We ran DFT-r2SCAN on Nb in solid solution in orthorhombic RhSi (Pnma) (rich limits set by the pure elements or spontaneous vacancies, ignoring other compounds) (remark: this method missed its lab check; may not be converged with the cell's size; this route is in doubt) and found that its equilibrium activation energy of diffusion by Rh vacancies, from its most stable site (Rh-rich) is 6.77 eV and its equilibrium activation energy of diffusion by Rh vacancies, from its most stable site (Si-rich) is 3.78 eV.
We ran DFT-r2SCAN on Sc in solid solution in cubic RhAl (Pm3̄m) (rich limits set by the pure elements or spontaneous vacancies, ignoring other compounds) (remark: this method missed its lab check; may not be converged with the cell's size; this route is in doubt) and found that its equilibrium activation energy of diffusion by Rh vacancies, from its most stable site (Rh-rich) is 9.69 eV and its equilibrium activation energy of diffusion by Rh vacancies, from its most stable site (Al-rich) is 4.34 eV.